Calculated properties

Compound	Space group	Case	Theory	Remark	Result
monoclinic Sn6S5	C2/m, monoclinic	-1.6% uniaxial deformation along [001]	r2SCAN meta-GGA	-	largest S–ligand distance in the first coordination shell 3.391 Å; mean lateral strain ε_lat 0.695 %
monoclinic S	C2/m, monoclinic	at 2 GPa	r2SCAN+D3(BJ)	-	largest S–ligand distance in the first coordination shell 1.871 Å; (V − V0)/V0 -9.534 %
monoclinic NbSn2Se2S4	C2/m, monoclinic	(001) biaxial strain, ε = +0.75%	r2SCAN+D3(BJ)	-	largest S–ligand distance in the first coordination shell 2.629 Å; lattice strain Δd/d0 of the (001) planes -0.366 %
orthorhombic C4H6N2S2Sn	Pmmn, orthorhombic	-	HSE06+D3	-	largest S–ligand distance in the first coordination shell 1.594 Å
thiourea (CH4N2S) phase VI	-	at 2 GPa	r2SCAN+D3(BJ)	-	largest S–ligand distance in the first coordination shell 1.708 Å; (V − V0)/V0 -10.26 %
monoclinic ZnCdHg4S2Se4	Cm, monoclinic	(100) biaxial strain, ε = +1.5%	r2SCAN meta-GGA	-	largest S–ligand distance in the first coordination shell 2.610 Å; lattice strain Δd/d0 of the (100) planes -1.632 %
cubic Cu3SbS4	P-43m, cubic	(110) biaxial strain, ε = -3%	r2SCAN meta-GGA	doubtful	largest S–ligand distance in the first coordination shell 2.455 Å
triclinic C18H14O2S2	P-1, triclinic	-	r2SCAN+D3(BJ)	-	largest S–ligand distance in the first coordination shell 1.734 Å